With DFT-PBEsol, we obtain for the band of the Si-O stretch of O bonded to Mg and Si (one mode per cell) at the reacting site after the step Mg-O-H* + Hf(NMe2)4 → Mg-O-Hf(NMe2)3* + HNMe2 (earlier: MgCp2 binds at O-H and loses Cp as CpH, then H2O replaces the grafted group's Cp with OH, releasing CpH) on hydroxylated α-cristobalite SiO2(101) (single silanols, 4.9 OH/nm²) (1.6 nm² cell) (remark: the product may have lower forms) an average bond length for the stretching mode of 1.579 Å.